Task: estimate the HSE06@PBE result for rock-salt KBr (Fm-3m, cubic).
Answer: computed electronic band gap 5.59 eV
In the lab, it shows a band gap of 7.4 eV.